Simulation summary

Formula; Symmetry; System; Theory; Volume per atom [A^3/atom]
monoclinic Na2TlInBr4; P2/m; P2/m order with 62% unlike pairs; PET-MAD-S 1.6 (machine-learned potential); 32.6
trigonal Ti3NbZn8; P3m1; -; r2SCAN; 14.8